{"compound": "hexagonal GdMn3Pb2", "space_group": "No. 191", "method": "PBE+U", "enthalpy of formation [eV/atom]": 0.26}
{"compound": "Nb3Al5", "space_group": "Pmmm", "method": "PET-OMAD-S (machine-learned potential)", "lowest Γ-point phonon frequency excluding acoustic modes (imaginary reported as negative) [cm⁻¹]": 141.0}
{"compound": "monoclinic Sc2GeSiO7", "space_group": "No. 8", "method": "HSE06", "computed direct gap Eg,dir [eV]": 6.685}
{"compound": "Ti3Co3Ge2Si", "space_group": "P-6", "system": "+2.4% uniaxial strain along [1-100]", "method": "r²SCAN", "electronic density of states near the Fermi level (within about 0.2 eV) [states/eV per atom]": 0.743, "elastic strain energy [meV per atom]": 5.169, "σ (uniaxial, tension positive) [GPa]": 5.118}
{"compound": "orthorhombic TiSO5", "space_group": "No. 62", "system": "ε_biax = +1.6% in the (100) plane", "method": "PBE", "computed direct gap Eg,dir [eV]": 2.147}
{"compound": "monoclinic Ta4Co7Cu", "space_group": "No. 12", "system": "ε_biax = -1% in the (100) plane", "method": "LDA", "electronic density of states near the Fermi level (within about 0.4 eV) [states/eV per atom]": 1.346}
{"compound": "trigonal CaZn2N2", "space_group": "No. 164", "method": "r²SCAN", "average electron effective mass [m₀]": 0.15}
{"compound": "tetragonal CGeSi14", "space_group": "No. 115", "method": "GFN1-xTB (tight binding)", "compression modulus [GPa]": 93}